Computed values

When the (110) surface of GeSiO4 (C2221) (10.2 Å film) is calculated with DFT-PBE, the mean nearest-neighbor separation is 1.667 Å, the vertical distance between the film's topmost and bottommost nuclei is 6.912 Å and the shortest interatomic distance is 1.631 Å.
When AsGaIn2Sb2 (P3m1) is calculated with PET-MAD-S 1.6 (machine-learned potential), the lowest optical-branch frequency at the BZ center (negative for an imaginary mode) is 36.28 cm⁻¹.
When CoSiV (F-43m) is calculated with DFT-PBE, the calculated largest energy gap near the Fermi level is 0.562 eV and the calculated E_LUMO − E_HOMO is 0.562 eV.
When a film with its surfaces parallel to the (001) planes of Fe (≈8 Å thick, Fe → Co substitution at the outermost Fe sites) is calculated with DFT-PBE (remark: doubtful: the cells may be in different spin or electronic states, so their differences needn't come from the stated change), the near-Fermi-level density of states (DOS, window half-width ≈ 0.2 eV) is 1.178 states/eV per atom.
When the ordered HgS0.5Se0.5(11-20) surface (P3m1) (thickness t = 6.4 Å) is calculated with PW91, the calculated bandgap energy is 1.3 eV.
When the (100) surface of LiMnAs (P4/nmm) (3.8 Å film) is calculated with DFT (LDA) (remark: not the ground state), the near-Fermi-level density of states (DOS, window half-width ≈ 0.2 eV) is 0.819 states/eV per atom, the spin polarization near EF is -39.81 % and the maximum site-projected spin moment is 2.771 Bohr magnetons.
When Al3N7Sc4 (C2/m) is calculated with DFT-PBE (remark: doubtful), the me* is 0.35 m_e.
We ran DFT-r2SCAN on fluorine substituting for oxygen (F_O) (site 2 of 3) in ordered PbZr0.5Ti0.5O3 (I4mm) (8.33% F-doped) and found that its calculated largest energy gap near the Fermi level is 2.655 eV and its calculated E_LUMO − E_HOMO is 0.000 eV.